* diamond cubic Si (Fd-3m), As on Si's site next to interstitial F, in its lowest form at each charge: DD-r2SCAN (remark: the pair may not be bound) (2+/0) thermodynamic transition level above the valence band edge 0.21 eV, pressure derivative of the (+2/0) level position above the valence-band maximum -18 meV/GPa, pressure coefficient of EC − ε(+2/0) 1 meV/GPa
* alpha-Al2O3 (R-3c), H interstitial (H_i): r2SCAN with HSE06 band edges (remark: the host's gap may be too narrow) (+/−) thermodynamic transition level above the valence band edge 5.50 eV, (+/−) thermodynamic transition level below the conduction band edge 2.61 eV